Within ωB97M-V//r2SCAN+rVV10, the reaction Mo(CO)6 → Mo(CO)5* + CO at a full inhibitor layer of benzotriazole (bound by benzotriazole + OH* → C6H4N3* + H2O; 2.1 per nm²), less one molecule per cell, on amorphous SiO₂ film surface with an areal OH density of 4.1/nm² (A = 1.45 nm² per cell) (remark: not checked against measurements; one patch of a glass that a learned potential made; the reference layer relaxed to a lower form; the slab has a lower form) is found to have a TS energy relative to separated reactants of 0.64 eV, an activation barrier from the adsorbed state of 1.27 eV, a shift of the transition-state energy by the inhibitor, inhibited less uninhibited surface, each at its best site of 0.42 eV, an adsorbed-product state energy with respect to the isolated reactants of -0.05 eV and an overall reaction energy, separated reactants to separated products of 0.24 eV.